DFT results

Task: estimate the r²SCAN+rVV10 result for the reaction H* → H(g) (desorption of a radical) at a surface Ga atom on otherwise clean GaSb(110) surface (an adjacent Sb free of adsorbates, cell area 1.58 nm²).
Answer: length of the Ga-H bond before it breaks 1.56 Å